Calculated properties

PbSnS2 (P-1), V_Sn^0, 32-atom supercell / sX-LDA (remark: doubtful: the cells may differ in a second way, such as a distortion that only some of them made, so their differences needn't come from the stated change) / theoretical widest band gap in the vicinity of the Fermi level 0.424 eV / theoretical HOMO-LUMO gap 0.424 eV; vs observed: undoped PbSnS2 (Pnma): optical gap 1.05 eV